{"formula": "A15 trimolybdenum silicide", "xc": "HSE12s", "DOS within ~0.4 eV of EF [states/eV per atom]": 0.395}